Computed values

With r²SCAN, we obtain for PdHfLi in P4/nmm, no. 129 a shear modulus of 41 GPa and a Young's modulus of 103 GPa.
Calculations on W3AlO8 in P-1, no. 2 with r2SCAN+U yield a shear modulus of 105 GPa and a Young's modulus of 273 GPa.
With r²SCAN, we obtain for Sn2Pd9Ta in P4/mmm, no. 123 a shear modulus of 71 GPa and a Young's modulus of 188 GPa.
Calculations on In3Pt12Mn in P4/mmm, no. 123 with r²SCAN yield a shear modulus of 67 GPa and a Young's modulus of 181 GPa.
With r²SCAN, we obtain for ScAuO2 in R-3m, no. 166 a shear modulus of 44 GPa and a Young's modulus of 121 GPa.
Calculations on CuYSb2 in P4/nmm, no. 129 with GGA-PBEsol yield a shear modulus of 35 GPa and a Young's modulus of 91 GPa.
With r2SCAN+U, we obtain for LaCu7O12 in Im-3 a shear modulus of 96 GPa and a Young's modulus of 249 GPa.
Calculations on InSbTe3 in R3m with r2SCAN+rVV10 yield a shear modulus of 11 GPa and a Young's modulus of 29 GPa.